Simulation summary

At the rSCAN level, Co2HfSi2 in I4/mmm (-1.5% biaxial strain in the (001) plane) shows a near-Fermi-level density of states (DOS, window half-width ≈ 0.2 eV) of 0.410 states/eV per atom.

According to HSE06@PBE, FH3Na4 in Pm-3m, #221 has a calculated smallest direct gap of 5.910 eV.